Q: What does SevenNet-0 (machine-learned potential) give for a Cl dopant on a S site (Cl(S)) in Hf2SSeTe2 (space group #156) (site fraction 1/4) (remark: doubtful: it includes the strain energy of another functional's geometry)?
A: The substitution energy is -0.1 eV.

Q: What does GFN1-xTB (tight binding) give for Re substituting for Mo (site 3 of 4) in Mo4S7Te (space group Pm) (12.5% Re) (remark: doubtful: it relaxed to a cell whose proportions differ from the given one's by over 8%)?
A: The computed widest gap near the Fermi level is 0.236 eV and the computed gap between filled and empty levels is 0.000 eV.

Task: estimate the HSE06@PBE result for a sheet of HSnPO3 (space group Cc) (1 layer).
Answer: computed smallest direct gap 5.225 eV

Q: What does HSE06@PBE give for Sr3As4 (space group #43)?
A: The computed smallest direct gap is 1.395 eV.

Task: estimate the DFT (LDA) result for the (110) surface of Li2ZnGe (space group F-43m) (6.5 Å film).
Answer: density of states within about 0.2 eV of the Fermi level 0.329 states/eV per atom

Task: estimate the DFT (LDA) result for the orthorhombic zinc germanium nitride (100) surface (space group #33) (d_slab = 5.4 Å).
Answer: ionization potential 5.8 eV

Task: estimate the DFT-PBE result for P substituting for S (site 4 of 5) in 15R-ZnS (space group R3m) (1 in 20).
Answer: substitution energy 2.3 eV

Task: estimate the DFT-PBEsol result for the FeSi-type ZrSb (001) surface (d_slab = 5.6 Å).
Answer: surface energy 0.7 J/m2

Q: What does DFT-r2SCAN give for the LaSH (100) surface (space group #129) (d_slab = 4.1 Å)?
A: The computed smallest direct gap is 3.182 eV.

Task: estimate the PET-OMAD-S+D3(BJ) (machine-learned potential) result for InGaAlP3 (space group P3m1) (remark: without LO-TO splitting).
Answer: highest zone-center phonon 443 cm-1

Task: estimate the HSE06@PBE result for an ultrathin sheet of Li2ReCl6 (space group #148) (1-layer-thick film).
Answer: magnetic moment 0.3 μB/atom

Task: estimate the DFT-PBE result for ordered TiGa0.25Al0.75 (space group #47).
Answer: formation energy -0.4 eV/atom